Crystal  System  Functional  Remark  Result
a-Si₃N₄ slab terminated by NH₂ (4.3 nm⁻²) and NH (4.3 nm⁻²)  reaction MeSO3H → O3SMe* + H* (by O-H scission, opening one of the surface's Si-N bonds; MeSO3H = methanesulfonic acid), 10 Pa gas pressure, 1.16 nm² cell  transition-state theory on HSE06-D3(BJ)//r²SCAN+rVV10  r2SCAN+rVV10 missed its lab check on sticking probabilities; a higher saddle may lie on the way; its edge-sharing tetrahedra may be unusually reactive; one patch of a glass that a learned potential made; the slab has a lower form; with estimated vibrations  lg(k/s⁻¹) for the reaction starting from the adsorbed state, 250 °C 11.8
a-SiO₂ (4.1 OH/nm²)  reaction [C2H3O2]* + MoO2Cl2 → Cl* + [C2H3O2]MoO2Cl at a full inhibitor layer of acetic acid (bound by AcOH + OH* → C2H3O2* + H2O; 3.4 per nm²), less one molecule per cell,, 10 Pa gas pressure, 1.45 nm² cell  transition-state theory on ωB97M-V//r²SCAN+rVV10  not checked against measurements; one patch of a glass that a learned potential made; the slab has a lower form; with estimated vibrations  lg(k/s⁻¹) for the reaction starting from the adsorbed state, 400 °C 1.2
a-HfO₂ (6.7 OH/nm²)  reaction O-H* + HfCl4 → O-HfCl3* + HCl at a full inhibitor layer of acetylacetone (enol) (bound by Hacac + OH* → C5H7O2* + H2O; 3.3 per nm²), 10 Pa gas pressure, 1.19 nm² cell  transition-state theory on optB88-vdW//r²SCAN+rVV10  not checked against measurements; from a constrained structure, not a true saddle; one patch of a glass that a learned potential made; the top may be a constrained point on the way into the layer; with estimated vibrations  lg(k/s⁻¹) for the reaction starting from the adsorbed state, 250 °C 4.0
a-Al₂O₃ (7.2 OH/nm²)  reaction MoOF4 → MoOF3* + F* at a full inhibitor layer of bis(dimethylamino)dimethylsilane (bound by SiMe2(NMe2)2 + H* → SiC4H12N* + C2H7N; 1.8 per nm²), 10 Pa gas pressure, 1.11 nm² cell  transition-state theory on HSE06-D3(BJ)//r²SCAN+rVV10  not checked against measurements; from a constrained structure, not a true saddle; one patch of a glass that a learned potential made; the slab has a lower form; the top may be a constrained point on the way into the layer; with estimated vibrations  lg(k/s⁻¹) for the reaction starting from the adsorbed state, 400 °C 4.9